Calculated properties

- 4H-SiC in P63mc, F on C's site next to vanadium (V, which isn't a vacancy) on Si's site, 4H polytype, charge +2, spin 1, on the hexagonal site of C and the quasi-cubic site of Si, about C1 symmetry, nucleus: Si with 4 C at 1.87 to 1.90 Å, 3.14 Å from the atom with the most spin, mean of 2 alike: PBEsol on HSE06 geometries net spin on the atom (in its Voronoi cell) 0.013 electrons
- monoclinic HfO2, Y_Hf–Y_Hf pair, charge -1, spin 1/2, about C1 symmetry, nucleus: Y with 7 O at 2.17 to 2.31 Å, part of the defect, 2.26 Å from the atom with the most spin: PBEsol on HSE06 geometries (remark: a lower, rearranged state exists) net spin on the atom (in its Voronoi cell) -0.004 electrons
- ordered Hf0.5Zr0.5O2 in Pc, no. 7, F_O–Ga_Hf pair, polar orthorhombic phase, Hf and Zr in alternate (001) planes, charge +1, spin 1/2, on the O site with 2 Hf and 1 Zr at a mean 2.11 Å, about C1 symmetry, nucleus: Hf with 7 O at 2.01 to 2.40 Å, 2.4 Å from the atom with the most spin: DD-PBE0 on HSE06 geometries (remark: a lower, rearranged state exists) net spin on the atom (in its Voronoi cell) -0.009 electrons